Q: What does ωB97X-D3(BJ) give for the gas-phase reaction Zr(N(CH3)2)4 + Si(NH2)4 → Zr(N(CH3)2)3(NH2) + Si(NH2)3(N(CH3)2) (second reactant: a molecular model of an amino group; surface modeled: silicon nitride)?
A: The d(Zr–N) of the new bond in the first product is 2.08 Å, the Mayer bond order of the new Zr-N bond in the first product is 0.98, the Hirshfeld charge of Zr in the first product is 0.68 e, the Si-N bond length in the second product (bond formed by the reaction) is 1.72 Å, the Mayer bond order of the second product's new silicon–nitrogen bond is 1.11 and the q(Si) (Hirshfeld, second product) is 0.47 e.